DFT results

monoclinic Pd3PtNi6 [Cm], Cm order with 36% unlike pairs
functional: HISS
remark: doubtful: it includes the strain energy of another functional's geometry
E − E(Pm order, 54% unlike pairs): -11.27 meV per atom